Calculated properties

At the LAK on r2SCAN geometries level, an O atom (bonded to 1 Ga and 2 Zn; 2.90 Å from the defect) at an O vacancy holding one H (charge +1; as H on metal; the missing O was bonded to 1 In and 3 Zn; nearest metals Zn at 1.8 Å, Zn at 2.0 Å, In at 2.2 Å, Zn at 2.6 Å and Ga at 3.3 Å) in InGaZnO4 in the amorphous phase (remark: such values missed their lab check; a learned potential made the glass) shows a ¹⁷O NMR quadrupolar coupling parameter C_Q of 5.26 MHz.